DFT results

r2SCAN predicts that Hf₃Co₂Si₃ (Cmcm) has a ratio of the second-greatest to the greatest of the three principal plasma energies of 0.94, a share of sunlight that a flat surface absorbs of 49 %, a transmittance of daylight through a film 200 nm thick of 0.00 %, a plasmonic quality −ε1/ε2 at 555 nm of 0.00, a reflectance at 555 nm of 47 % and a contrast of the reflectance between polarisations at 555 nm of 5 points. r2SCAN predicts that Pd₅SnAs (P4/mmm) has a ratio of the second-greatest to the greatest of the three principal plasma energies of 0.94, a share of sunlight that a flat surface absorbs of 39 %, a transmittance of daylight through a film 10 nm thick of 22 %, a plasmonic quality −ε1/ε2 at 633 nm of 0.32, a reflectance at 633 nm of 64 % and a contrast of the reflectance between polarisations at 633 nm of 6 points. r2SCAN gives Fe₅Zn₄ (I4/mmm) a ratio of the second-greatest to the greatest of the three principal plasma energies of 0.96, a share of sunlight that a flat surface absorbs of 34 %, a transmittance of daylight through a film 10 nm thick of 30 %, a plasmonic quality −ε1/ε2 at 633 nm of 0.51, a reflectance at 633 nm of 62 % and a contrast of the reflectance between polarisations at 633 nm of 2 points. r2SCAN gives Mg₄Pt₂GaGe (P6̄m2) a ratio of the second-greatest to the greatest of the three principal plasma energies of 1, a share of sunlight that a flat surface absorbs of 45 %, a transmittance of daylight through a film 10 nm thick of 28 %, a plasmonic quality −ε1/ε2 at 633 nm of 0.00, a reflectance at 633 nm of 56 % and a contrast of the reflectance between polarisations at 633 nm of 10 points.